DFT results

| crystal | symmetry | method | remark | intrinsic electron or hole concentration at 600 K [cm^-3] | intrinsic electron or hole concentration at 900 K [cm^-3] |
|---|---|---|---|---|---|
| InAsSe | Pnma | r2SCAN + spin-orbit coupling | The undoped crystal's own electrons and holes change the coefficient by 10 μV/K or more up to 10¹⁸ per cm³ at 900 K, and the second set's often at heavier doping and lower temperature too. Those values hang on the gap, and on giving electrons and holes the same relaxation time. r2SCAN usually makes a gap too narrow. HSE06 gives these bands a gap of 1.22 eV | 6.3e+15 | 2.6e+17 |